Simulation summary

## Tm4O4(BO3)Cl (P21/c), self-trapped electron
r2SCAN meta-GGA results
remark: the carrier may be free
trapping energy: 0.82 eV
level below conduction band: 2.05 eV
distortion energy: 1.23 eV
hopping barrier: 0.27 eV

## In1 P3 Rb6 S14 (#15), small electron polaron
r2SCAN+rVV10 results
trapping energy: 0.66 eV
level below conduction band: 2.01 eV
distortion energy: 1.35 eV
hopping barrier: 0.61 eV

## Sb4(P2Se6)3 (P21/c), self-trapped hole
r2SCAN+rVV10 results
remark: no self-trapped carrier was found
trapping energy: 0.00 eV

## RTP (RTP), self-trapped hole polaron
r2SCAN meta-GGA results
trapping energy: 0.91 eV
level above valence band: 2.39 eV
distortion energy: 1.48 eV